Simulation summary

Crystal & System & Method & Remark & mid-film electric displacement [μC/cm2] \\
\hline
a shorted capacitor of tetragonal (P4mm) KNbO3 (001) between Ru-ended RuAl(001) electrodes & 17 cation planes thick, ending in NbO2, CsCl-type RuAl strained to fit the film, abrupt single-domain model & r2SCAN+rVV10 & not checked against measurements; the electrode is strained by up to 5.8%; sensitive to the k-mesh; carriers spilled into the film in r2SCAN+rVV10, so barriers and fields reflect a pinned band edge, not the interface & 25.9 \\